Simulation summary

HSE06 on r²SCAN+rVV10 geometries gives a 4-layer stack of BN in Ab Ca Ac Cb stacking (anion positions in capital letters, lowest atomic plane first) (remark: not checked against measurements) a fraction of the CBM probability density in layer 1 from the bottom of 14 %, a fraction of the CBM probability density in layer 2 from the bottom of 36 %, a fraction of the CBM probability density in layer 3 from the bottom of 36 % and a fraction of the CBM probability density in layer 4 from the bottom of 14 %.
rev-vdW-DF2 with spin-orbit coupling predicts that AbA/CaC/AcA/CbC-stacked 4-layer MoSe2 (anion positions in capital letters, lowest atomic plane first) (remark: not checked against measurements) has a fraction of the CBM probability density in layer 1 from the bottom of 11 %, a fraction of the CBM probability density in layer 2 from the bottom of 39 %, a fraction of the CBM probability density in layer 3 from the bottom of 39 % and a fraction of the CBM probability density in layer 4 from the bottom of 11 %.
HSE06 on r²SCAN+rVV10 geometries predicts that a 4-layer stack of GaSe in AbbA BccB AbbA BccB stacking (anion positions in capital letters, lowest atomic plane first) (remark: not checked against measurements) has a fraction of the CBM probability density in layer 1 from the bottom of 20 %, a fraction of the CBM probability density in layer 2 from the bottom of 32 %, a fraction of the CBM probability density in layer 3 from the bottom of 31 % and a fraction of the CBM probability density in layer 4 from the bottom of 18 %.
rev-vdW-DF2 with spin-orbit coupling gives a 4-layer stack of InSe in AbbA BccB CbbC AccA stacking (anion positions in capital letters, lowest atomic plane first) (remark: not checked against measurements) a fraction of the CBM probability density in layer 1 from the bottom of 23 %, a fraction of the CBM probability density in layer 2 from the bottom of 27 %, a fraction of the CBM probability density in layer 3 from the bottom of 27 % and a fraction of the CBM probability density in layer 4 from the bottom of 23 %.